DFT results

According to GGA-PBEsol, N replacing C (N_C) (site 1 of 3) in monoclinic zirconium carbide Zr6C5 (C2/m) (1 in 15) has a substitutional energy of -2.23 eV. At the mBEEF level, trigonal intermetallic Mg4Rh2Ag3(10-10) surface (P-3m1) (3.8 Å film) (remark: doubtful) shows a D(E) averaged from about 0.2 eV below to about 0.2 eV above E_F of 0.355 states/eV per atom.